DFT results

crystal & system & functional & remark & log10 of the site-normalized net reaction rate in s⁻¹ at 150 °C, with competing channels neglected & log10 of the site-normalized net reaction rate in s⁻¹ at 250 °C, with competing channels neglected & log10 of the site-normalized net reaction rate in s⁻¹ at 350 °C, with competing channels neglected & log10 of the site-normalized net reaction rate in s⁻¹ at 450 °C, with competing channels neglected \\
\hline
amorphous SiO$_2$ surface bearing 4.1 OH groups per nm² & reaction C6H4N3* + H* → benzotriazole at a full inhibitor layer of benzotriazole (bound by benzotriazole + OH* → C6H4N3* + H2O; 2.1 per nm²), cell footprint 1.45 nm² & transition-state theory on HSE06-D3(BJ)//r2SCAN+rVV10 & r2SCAN+rVV10 missed its lab check on layers' densities and losses; one patch of a glass that a learned potential made; the saddle covers only part of the step; the slab has a lower form & -15.7 & -9.3 & -4.9 & -1.8 \\